Simulation summary

Ge7Si5 (P3m1), neutral Ge vacancy (site 5 of 7), 48-atom cell, Si-rich
functional: PBEsol
remark: doubtful
formation enthalpy: 2.12 eV

ordered ZnS₀.₈Se₀.₂(11-20) (#160), 3.8 Å slab
functional: PBEsol
CBM depth below vacuum: 3.17 eV

Cs₂AgInBr₃Cl₃ (#42), neutral In interstitial, 30-atom host supercell
functional: PBEsol
largest atomic shift in the host crystal: 1.106 Å

HfZr₂CN₂ (#156), neutral missing Zr atom (next to 6 N), 24-site supercell, all Δμ = 0 relative to the elemental phases
functional: r²SCAN
formation enthalpy: 3.14 eV

magnesium indium arsenide (Mg₁₀InAs) (#38), neutral antisite As on the Mg sublattice (site 3 of 7), 36-atom host supercell
functional: r²SCAN
mean density of states in a window of roughly ±0.4 eV centred on E_F: 0.381 states/eV per atom

Fe-Ni compound FeNi₆ (#12), (100) facet, 12.4 Å slab
functional: PET-OMat-S (machine-learned potential)
γ_surf: 2.34 J/m^2

niobium sulfide (Nb₃S₄) (#176), (0001) facet, 5.0 Å slab
functional: r²SCAN
γ_surf: 1.10 J/m^2

sodium zinc arsenide (NaZnAs) (#129), neutral O interstitial defect, 24-site supercell, all Δμ = 0 relative to the elemental phases
functional: r²SCAN
formation enthalpy: -1.55 eV

fcc calcium
functional: PBE
mean density of states in a window of roughly ±0.4 eV centred on E_F: 1.194 states/eV per atom

2H-SiC (P63mc), B substituting for C, under +1.5% of biaxial strain in the (0001) plane, 1 in 18
functional: PBE
unit-cell parameter a: 3.136 Å
lattice constant c: 5.108 Å
average distance from the dopant site to its 4 nearest neighbors: 1.961 Å
per-atom volume change ΔV/V_0: 0.711 %

zinc-blende indium antimonide(110) (#216), 6.9 Å slab
functional: vdW-DF-C09
γ_surf: 0.56 J/m^2

Na-Cu compound NaCu₂ (#227), Zn-on-Cu substitution, 1 out of 16
functional: AM05
mean density of states in a window of roughly ±0.4 eV centred on E_F: 0.281 states/eV per atom

In2Bi (P63/mmc), (11-20) surface, 11.0 Å film
functional: PET-OMAD-S (machine-learned potential)
γ_surf: 0.37 J/m^2

AgGaSeTe (#8)
functional: LDA
mean density of states in a window of roughly ±0.2 eV centred on E_F: 0.412 states/eV per atom
mean Fermi velocity ⟨v_F⟩: 6.887 10⁵ m/s

Pd-Zn-Al compound Pd₄ZnAl (#31), (100) facet, 8.1 Å slab
functional: PBE
mean density of states in a window of roughly ±0.2 eV centred on E_F: 0.377 states/eV per atom

NbWSe₃Te (#156), Bi-on-Te substitution, x_Bi = 25%
functional: rVV10
unit-cell parameter a: 3.433 Å
lattice constant c: 13.70 Å
average distance from the dopant site to its 3 nearest neighbors: 3.085 Å
per-atom volume change ΔV/V_0: -0.503 %

HfZrSSe₃ (#6), nanosheet, 2-layer-thick film
functional: SevenNet-l3i5+D3(BJ) (machine-learned potential)
cleavage energy E_cl: 0.43 J/m^2

vanadium tantalum telluride (VTaTe₄) (#10), nanosheet, 1L
functional: HSEsol
highest spin moment of any atom: 1.893 μ_B

zirconia (ZrO₂) (#137), Nb-on-Zr substitution, 25% Nb-doped, under -0.5% (001) epitaxial strain
functional: PBEsol
unit-cell parameter a: 3.569 Å
lattice constant c: 5.150 Å
average distance from the dopant site to its 4 nearest neighbors: 1.992 Å
per-atom volume change ΔV/V_0: -0.718 %

ordered Ge₁.₅Si₁.₅N₄ (#146), C-on-N substitution (next to 3 Ge), 1 out of 16
functional: PBE+D3(BJ)
total spin magnetic moment of the cell: 1 μ_B
highest spin moment of any atom: 0.424 μ_B

HfZrSe2Te2 (Pm), sheet, 2 layers
functional: PBE+D3(BJ)
cleavage energy E_cl: 0.49 J/m^2

Pb₂SnS₂Se (#156)
functional: MACE-MPA-0 (machine-learned potential)
lowest optical phonon frequency at Γ (imaginary shown as negative): 25.96 cm⁻¹

tetragonal WSi2 (I4/mmm), Sn substituting for Si, 1 in 18
functional: PBE
mean density of states in a window of roughly ±0.4 eV centred on E_F: 0.149 states/eV per atom

LuScB₂S₆ (#148)
functional: HSE03
computed widest gap in the density of states around E_F: 2.447 eV
computed energy separation between the highest filled and lowest empty states: 2.447 eV